r2SCAN meta-GGA predicts that cubic ZrCoNiSn in F-43m, No. 216 has a color coordinate L* of 72, a colour parameter a* of 2, a CIELAB b* of -2 and a chroma (C*ab) of 3.
r2SCAN meta-GGA gives tetragonal PdAu2Bi in P4/mmm, No. 123 a color coordinate L* of 82, a colour parameter a* of 0.00, a CIELAB b* of 4 and a chroma (C*ab) of 4.
r2SCAN meta-GGA predicts that MgPd2Si in Pnma has a color coordinate L* of 78, a colour parameter a* of 2, a CIELAB b* of 4 and a chroma (C*ab) of 5.
r2SCAN meta-GGA gives rhombohedral BaIr12B6 in R-3m, No. 166 a color coordinate L* of 79, a colour parameter a* of 1, a CIELAB b* of 0.00 and a chroma (C*ab) of 1.
r2SCAN meta-GGA gives ZnIn in P63/mmc a color coordinate L* of 94, a colour parameter a* of 0.00, a CIELAB b* of 1 and a chroma (C*ab) of 1.
r2SCAN meta-GGA gives orthorhombic La3Rh2Pd2Ge4 in Immm, No. 71 a color coordinate L* of 70, a colour parameter a* of 4, a CIELAB b* of -3 and a chroma (C*ab) of 5.
r2SCAN meta-GGA gives tetragonal Hf3Pd in P4/mmm, No. 123 a color coordinate L* of 83, a colour parameter a* of 0.00, a CIELAB b* of 7 and a chroma (C*ab) of 7.
r2SCAN meta-GGA predicts that orthorhombic Cu2PtSi in Immm, No. 71 has a color coordinate L* of 80, a colour parameter a* of 1, a CIELAB b* of 2 and a chroma (C*ab) of 2.
r2SCAN meta-GGA gives Ti5Ir6Cu in Immm a color coordinate L* of 79, a colour parameter a* of 1, a CIELAB b* of -1 and a chroma (C*ab) of 1.
r2SCAN meta-GGA predicts that cubic Ra2EuWO6 in Fm-3m, No. 225 has a color coordinate L* of 39, a colour parameter a* of -2, a CIELAB b* of -7 and a chroma (C*ab) of 7.
r2SCAN meta-GGA gives orthorhombic YMg2Pt2 in Cmc2_1, No. 36 a color coordinate L* of 81, a colour parameter a* of 2, a CIELAB b* of 7 and a chroma (C*ab) of 8.
r2SCAN meta-GGA gives B82-Zr2Al in P6_3/mmc, No. 194 a color coordinate L* of 77, a colour parameter a* of 2, a CIELAB b* of -2 and a chroma (C*ab) of 2.